Calculated properties

PBE+U gives Mn$_{5}$Li$_{2}$Si$_{4}$O$_{14}$ (#1) an energy of formation of -2.7 eV per atom.